First-principles data

| compound | system | functional | remark | result |
|---|---|---|---|---|
| m-zirconia | Ta–O complex (Ta_Zr–O_i), charge -1, atom: Ta with 8 O at 1.97 to 2.44 Å, part of the defect | DFT (r2SCAN) | - | ground-state partial charge on tantalum from Bader analysis 2.90 e |
| hydroxyl-terminated hexagonal La2O3(0001) with a surface OH density of 10.0 nm⁻² | Ta atom (in C8H20N2OTa; bonded to 2 N and O, and to 2 O of the surface) of the adsorbed product of the step O-Ta(NtBu)(NEt2)2* + H2O → O-Ta(NtBu)(NEt2)(OH)* + HNEt2 (earlier: Ta(NtBu)(NEt2)3 binds at O-H and loses NEt2 as HNEt2), 0.83 nm⁻² coverage | r2SCAN on r2SCAN+rVV10 geometries | one of several forms of this termination; the surface is metastable, as it has a lower form; the product may have lower forms | initial-state Bader charge of Ta (no core hole) 2.61 e |